Simulation summary

ZrCo3B2 in No. 166, (11-20) surface, outermost layer B, subsurface 2 B by r²SCAN => WF 5.34 eV
CdGaPS in No. 160, H at an interstitial site by HSE => (+1/-1) CTL above the VBM 1.76 eV, (+1/-1) CTL below the CBM 0.37 eV
Ca3In2Si3O12 garnet, Sn-on-In substitution by DD-RSH-CAM => (+1/-1) CTL above the VBM 6.23 eV, (+1/-1) CTL below the CBM 1.29 eV
Sr2TiO(PO4)2 in No. 9, Li-on-Sr substitution, site at 0 0.38 0.5, multiplicity 4, Wyckoff letter a by r²SCAN with HSE06 band edges (remark: further charges may be stable) => no. of unpaired electrons for defect charge 0 1, no. of unpaired electrons for defect charge -1 0.00
monoclinic HfO2 in P21/c, Al on Hf's site next to Zr on Hf's site by PBE0 (remark: the host may rearrange around Al_Hf–Zr_Hf(+1); the host may rearrange around Al_Hf(+1)) => E_bind for Al_Hf[+1] + Zr_Hf[0] → (Al_Hf–Zr_Hf)[+1] (isolated defects minus complex) 0.02 eV
WFe2P12 in No. 60, dilute Sr impurity by r²SCAN (remark: it replaces W) => solution enthalpy at the solid solubility limit 5.21 eV, ΔV 31.3 Å³ per solute atom
V2WO8 in Cm, O vacancy, site 2a at 0.0 0 0.62, in the growth that favours it most by r²SCAN with HSE06 band edges (remark: further charges may be stable) => formation energy for EF in the middle of the band gap -1.94 eV
SiC, Al hopping between interstitial positions, 3C, triply positive by RPA+ on r²SCAN's orbitals (remark: this method missed its lab check) => activation energy for 3D migration 3.09 eV
ordered CuGaSe1.5S0.5 in No. 5, (11-1) surface, outermost layer CuGaSeS, subsurface GaSe2, from the bulk band edges by HSE => E_vac − E_CBM 4.21 eV
C3H4KN3OS3 in No. 2, (011) surface, outermost layer H (out of HN), subsurface S (out of HS), H (out of HS), N (out of HN) and C, from the bulk band edges by r²SCAN+rVV10 => ionization potential (IP) 5.86 eV
BaZn2(AsO4)2 in No. 14, vacancy on the O sublattice, 4e site at (0.44, 0.64, 0.62), most favorable growth conditions for the defect by r²SCAN with HSE06 band edges (remark: further charges may be stable) => formation energy at the VBM for charge state +2 -2.92 eV, formation energy at the VBM for charge state +1 -0.85 eV, formation energy at the VBM for charge state 0 1.08 eV
Sr7GeN6 in No. 60, N self-interstitial by r²SCAN with HSE06 band edges (remark: further charges may be stable) => no. of unpaired electrons for defect charge +3 0.00, no. of unpaired electrons for defect charge +1 2, no. of unpaired electrons for defect charge 0 1